When a (01-12)-oriented Ba6Os2ON6 surface [R-3] (terminated by a half-occupied layer of O, with 2 Ba beneath) is calculated with r²SCAN, the outward displacement of the outermost O atoms relative to the slab centre is -0.16 Å.